First-principles data

c-silicon, substitutional As dopant paired with a substitutional Ga dopant, charge 0, atom: Ga with 3 Si at 2.38 Å and 1 As at 2.49 Å, part of the defect by HSE06 ΔSCF on r2SCAN geometries (remark: such values missed their lab check, which had only other elements; one k-point can split like atoms by about 0.3 eV) => Ga 2p core-level shift with respect to Ga_Si in the -1 charge state 0.72 eV
gaseous AlH(nBu), name: butylhydridoaluminium by ωB97M-V//ωB97X-D3(BJ) => adiabatic ionization energy 5.80 eV
α-quartz silica in No. 154, N atom occupying an O lattice site paired with a Sn atom occupying a Si lattice site, charge 0, spin 1/2, about C1 symmetry, nucleus: Sn with 3 O at 1.91 to 1.92 Å and 1 N at 1.99 Å, part of the defect, 1.99 Å from the atom with the most spin by HSE => Voronoi spin population of the atom 0.000 electrons, site-projected net spin of s character (PAW sphere) -0.010 electrons, p-projected spin magnetization within the atom's PAW sphere -0.010 electrons, integrated d spin density inside the atomic PAW sphere 0.014 electrons, N<sub>f</sub>↑ − N<sub>f</sub>↓ in the atom's PAW sphere 0.007 electrons
a-InGaZnO<sub>4</sub>, O atom (neighbours Ga at 1.85 Å (which has 4 O), Ga at 1.85 Å (4 O), In at 2.21 Å (5 O); 3.04 Å from the defect) at an O vacancy (charge +1; the missing O was bonded to 1 In and 3 Zn; nearest metals Zn at 1.9 Å, Zn at 2.1 Å, In at 2.1 Å, Zn at 2.5 Å and Ga at 3.3 Å) by LAK on r2SCAN geometries (remark: a learned potential made the glass; it may ionize in a larger cell; this form is never the stable one in HSE06) => spin-up minus spin-down s-electron count in the atomic PAW sphere 0.004 electrons, p-projected spin density integrated over the atomic PAW sphere 0.035 electrons
isolated neutral As–Kr diatomic system, pair energy minus the sum of the isolated-atom energies, lowest state found by scalar-relativistic LDA (remark: not checked against measurements) => V(r = 0.3 Å) 7685.6 eV, V(r = 0.35 Å) 5154.6 eV, V(r = 0.4 Å) 3602.2 eV, V(r = 0.45 Å) 2566.6 eV, V(r = 0.5 Å) 1881.7 eV, V(r = 0.6 Å) 1071.4 eV
clean (0001) surface of ruthenium, C atom (in C8H20N2Si; bonded to 3 H and C; one of 4 alike) of reacted SiH2(NEt2)2 (split into C8H20N2Si (on Ru) and 2 × H (on Ru)), adsorbate coverage of 0.63 per nm² by r2SCAN+rVV10 (remark: other products may be lower) => C–H bond length 1.09 Å, C–C bond length 1.52 Å, height relative to the topmost heavy atom of the surface before adsorption 4.4 Å
tetragonal (P42/nmc) Hf0.5Zr0.5O2 with Ca on 6.25% of the cation sites and compensating vacancies on 3.12% of the O sites, clamped to the polar phase's (111) plane at 0% biaxial strain, in its own lowest orientation, one quasi-random Hf15Zr15Ca2O62 cell by r2SCAN+rVV10 (remark: this method missed its lab check; the tetragonal cell is distorted, and is tetragonal only on average) => mean strain-clamped static permittivity, electronic plus ionic 37.9, static ε^S<sub>33</sub> in the film frame, fourfold axis at ~55° to the film normal 31.4, smallest eigenvalue of the static ε<sub>r</sub> tensor at zero strain change 27.0, middle principal static relative permittivity at fixed strain 32.8, largest principal static relative permittivity ε^S 53.7
CH<sub>2</sub>NH<sub>2</sub>* on the Mo/N-terminated β-Mo<sub>2</sub>N(001) surface by RPBE//rev-vdW-DF2 (remark: the same calculation in rev-vdW-DF2 missed its lab check; the program warned about an electronic state) => formation energy taking CH<sub>4</sub>(g), NH<sub>3</sub>(g) and H<sub>2</sub>(g) as reference states 0.88 eV
the gas-phase reaction GaMe2(NHiPr) → GaHMe2 + HN=CMe2 by PBE0-D3(BJ) (remark: not checked against measurements) => enthalpy change of the reaction at 298 K 133.8 kJ mol⁻¹, reaction entropy ΔS<sub>r</sub> (298 K, 1 bar) 173 J/(mol K)
an O vacancy with added H near the interface of amorphous SiO2 on amorphous InGaZnO4 (model 2), 1.7 Å into the amorphous SiO2 from interface 1 by r²SCAN (remark: one site in one model; one charge is only metastable; the passivant doesn't stay bonded at the defect; includes a wider rearrangement of the stack; an unsure charge correction; its depth differs with its charge; the same calculation in HSE06 missed its lab check) => +3/-1 CTL referenced to the VBM of amorphous InGaZnO<sub>4</sub> 1.70 eV
atomic F on W(110) by detailed balance with unit sticking on optB88-vdW//rev-vdW-DF2 (remark: the same calculation in rev-vdW-DF2 missed its lab check on binding energies) => common logarithm of the desorption rate coefficient k<sub>des</sub> in s⁻¹ at 200 °C -39.0, common logarithm of the desorption rate coefficient k<sub>des</sub> in s⁻¹ at 300 °C -29.6, common logarithm of the desorption rate coefficient k<sub>des</sub> in s⁻¹ at 400 °C -23.1
parallel-plate capacitor of wurtzite-type Al<sub>0.67</sub>Sc<sub>0.33</sub>N(0001) with both Pt(111) plates grounded, 10 cation layers, cation-ordered alloy with the minority species in zigzag chains, face-centered cubic Pt strained into lattice match with the film, sharp-interface monodomain model, layers indexed from the interface at the tail of P by r2SCAN+rVV10 (remark: not checked against measurements) => average cation Bader charge in cation layer 7 2.23 e, average cation Bader charge in cation layer 8 2.23 e, average cation Bader charge in cation layer 9 2.23 e, average cation Bader charge in cation layer 10 2.19 e
substitutional B on the Ti site 4.5 Å below the Si-terminated C49-TiSi<sub>2</sub>(021) surface, axes a < c < b, B relaxes off the site by BEEF-vdW on rescaled rev-vdW-DF2 geometries (remark: the same calculation in rev-vdW-DF2 missed its lab check on pure metals; the real surface would probably be partly covered by its own adatoms; a host atom moved far off its site) => E<sub>form</sub>(B_Ti) with respect to BH<sub>3</sub>(g) − 3/2 H<sub>2</sub>(g) and solid Ti 3.30 eV
trigonal tellurium, Cr interstitial by HSE (remark: an unsure finite-size correction; a lower state may be missing; spin-orbit coupling matters here, and is left out; less sure for a partly filled d or f shell; this method missed its lab check) => (0/+) thermodynamic transition level above the valence band edge 0.59 eV, donor ionization energy (0/+) 0.13 eV
amorphous Al2O3 with 7.2 OH per nm², reaction Mo(CO)6 → Mo(CO)5* + CO at a full inhibitor layer of butylamine (bound by BuNH2 + OH* → C4H10N* + H2O; 3.6 per nm²), less one molecule per cell,, 1.11 nm² cell, gas at 10 Pa by transition-state theory on r2SCAN+rVV10 (remark: not checked against measurements; an unconfirmed saddle; one patch of a glass that a learned potential made; the separated products may be too high; the slab has a lower form; with estimated vibrations) => lg(r<sub>net</sub> / s⁻¹) per site, competing pathways excluded, T = 150 °C -6.3, lg(r<sub>net</sub> / s⁻¹) per site, competing pathways excluded, T = 250 °C -5.1, lg(r<sub>net</sub> / s⁻¹) per site, competing pathways excluded, T = 350 °C -4.2
the reaction CH3N(CH2)CH2C(CH2)O* → CH2N(CH2)CH2C(CH2)O* + H* on Cu(111) by optB88-vdW//rev-vdW-DF2 (remark: not checked against measurements) => reaction energy with each species adsorbed separately 0.64 eV
gas-phase reaction MgCpCl → MgCp + Cl by a collision-limit estimate on CCSD(T)//PBE0-D3(BJ) (remark: not checked against measurements) => upper limit of log10 k∞ (k∞ in s⁻¹) at 200 °C -35.2, upper limit of log10 k∞ (k∞ in s⁻¹) at 300 °C -26.1, upper limit of log10 k∞ (k∞ in s⁻¹) at 400 °C -19.8
SiClF<sub>2</sub>(ads) → SiClF(ads) + F(ads) on Si-terminated PtSi(011) (axes b < a < c) by r2SCAN+rVV10//rev-vdW-DF2 (remark: not checked against measurements) => reaction energy with each species adsorbed separately -0.17 eV
reaction Mo(CH2CHCH2)Cp(CO)* → Mo(CH2CHCH2)(Cp)* + CO* on Mo(111) by RPBE//rev-vdW-DF2 (remark: the top lies below the separated reactants or products) => E<sub>a</sub> from the adsorbed reactant -0.01 eV
the gas-phase reaction Ti(MeCp)(OtBu)3 → Ti(MeCp)(OH)(OtBu)2 + Me2C=CH2 by ωB97M(2)//PBE0-D3(BJ) (remark: not checked against measurements) => enthalpy change of the reaction at 298 K 81.0 kJ mol⁻¹
fragmentation of surface-bound Al(N(CH<sub>3</sub>)<sub>2</sub>)F into AlF and N(CH<sub>3</sub>)<sub>2</sub> adsorbates on the aluminum-terminated (100) facet of RuAl by harmonic transition-state theory on RPBE//rev-vdW-DF2 => log10 of the rate constant of the forward reaction in s⁻¹ at 200 °C 3.4, log10 of the rate constant of the forward reaction in s⁻¹ at 300 °C 5.2, log10 of the rate constant of the forward reaction in s⁻¹ at 400 °C 6.5, common logarithm of the rate constant of the back reaction in s⁻¹ per site, at 300 °C and unit coverages 9.5
3-layer stack of BN in Ab Ba Ab stacking, stacking listed bottom to top, anions in uppercase by LDA (remark: not checked against measurements) => electrostatic potential offset of layer 2 relative to layer 1 (averaged over each layer's atoms, layers labelled from the bottom) 16.9 mV, electrostatic potential offset of layer 3 relative to layer 2 (averaged over each layer's atoms, layers labelled from the bottom) -16.9 mV
sulfur substituting for aluminum at the metastable Σ5 (310)[001] symmetric tilt GB in θ-CuAl<sub>2</sub>, one solute per 0.91 nm² of boundary area by RPBE (remark: not checked against measurements) => change in Griffith work of interfacial separation per solute atom (Rice-Wang, negative if embrittling), solute at the energetically preferred site on either fracture surface -0.59 eV
amorphous multicomponent oxide with In, Ga and Zn cations in a mole ratio of 5:1:3, O atom (bonded to 3 In and 1 Ga; 3.21 Å from the defect) at interstitial H (charge +1; as a hydroxyl; nearest metals Zn at 2.4 Å, In at 2.7 Å, In at 2.9 Å, In at 2.9 Å and In at 2.9 Å) by LAK on r2SCAN geometries (remark: such values missed their lab check; a learned potential made the glass; includes a lasting rearrangement of the glass) => C_Q(¹⁷O) -2.83 MHz
gas-phase reaction SbH2(tBu) → SbH2 + tBu by a collision-limit estimate on PBE0-D3(BJ) (remark: not checked against measurements) => upper limit of log10 k∞ (k∞ in s⁻¹) at 200 °C -2.1, upper limit of log10 k∞ (k∞ in s⁻¹) at 300 °C 1.5, upper limit of log10 k∞ (k∞ in s⁻¹) at 400 °C 4.1
bare iridium(111), reaction aniline → C6H6N* + H* (by C-H scission), 1.02 nm² surface unit cell by rev-vdW-DF2//r2SCAN+rVV10 (remark: not checked against measurements) => ΔE<sub>rxn</sub> (separated reactants → adsorbed products, surface annealed) -1.66 eV
baddeleyite-type hafnia, F atom occupying an O lattice site paired with a N atom occupying an O lattice site, charge -1, spin 1/2, on the O site with 4 Hf at a mean 2.20 Å and the O site with 3 Hf at a mean 2.08 Å, about C1 symmetry, nucleus: Hf with 7 O at 2.04 to 2.24 Å, 3.53 Å from the atom with the most spin by PBEsol on HSE06 geometries (remark: hardly checked against measurements for such a metal; the orbital term is left out, and may be large; the isotropic part lacks core polarization) => ¹⁷⁷Hf Fermi contact hyperfine interaction 10.2 MHz, axial part (A∥ − A<sub>iso</sub>)/2 of the ¹⁷⁷Hf hyperfine tensor -0.41 MHz
freestanding ZnO thin film with (0001) orientation and 4 cation layers derived from the wurtzite structure (P63mc), bare, faces named by its polarization as cut by r2SCAN+rVV10 (remark: not checked against measurements; the film left that phase as it relaxed, and what it became depends on the search) => mean nearest-neighbor cation–anion distance in cation layer 1 from the polarization's positive face 1.873 Å, mean nearest-neighbor cation–anion distance in cation layer 2 from the polarization's positive face 1.875 Å, mean nearest-neighbor cation–anion distance in cation layer 3 from the polarization's positive face 1.875 Å, mean nearest-neighbor cation–anion distance in cation layer 4 from the polarization's positive face 1.873 Å
amorphous multicomponent oxide with In, Ga and Zn cations in a mole ratio of 10:1:1, 6 Ga atoms, quenched structure 4, no defects by LAK on r2SCAN geometries (remark: such values missed their lab check; a learned potential made the glass) => average absolute nuclear quadrupole coupling constant C_Q of ⁷¹Ga across all sites 12.8 MHz, ⁷¹Ga QCC C_Q (mean magnitude over the 5 atoms with oxygen coordination number 4) 13.0 MHz
gas-phase dissociation CH2(SiMe3)2 → (CH3)3SiCHSi(CH3)3 + H, parent molecule: bis(trimethylsilyl)methane by PBE0-D3(BJ)//ωB97X-D3(BJ) (remark: not checked against measurements) => bond cleavage energy at 0 K 4.04 eV
amorphous InGaO_x (In/Ga = 1/2), O atom (bonded to 1 In and 3 Ga; to 1 In and 2 Ga without the defect; 3.02 Å from the defect) at interstitial H (charge -1; as a hydroxyl; nearest metals Ga at 2.3 Å, Ga at 2.5 Å, In at 2.7 Å, Ga at 2.9 Å and In at 3.1 Å) by HSE06 on r2SCAN geometries (remark: such values missed their lab check; a learned potential made the glass; metals trap two of the electrons, and in HSE06 such forms are almost never as stable as charge +1) => C_Q(¹⁷O) -3.78 MHz
substitutional Cl at the O site in a-InGaZnO with In:Ga:Zn = 2:2:1, charge -1, as a chloride ion, with two electrons trapped near it, with Cl bonded to Ga at 2.51 Å, In at 2.51 Å, In at 2.88 Å by r²SCAN (remark: a learned potential made the glass; in a larger cell the conduction band may take its electrons) => highest harmonic vibrational frequency of the defect atoms (host fixed) 262 cm⁻¹, atoms-in-molecules (AIM) charge on that chlorine atom -0.68 e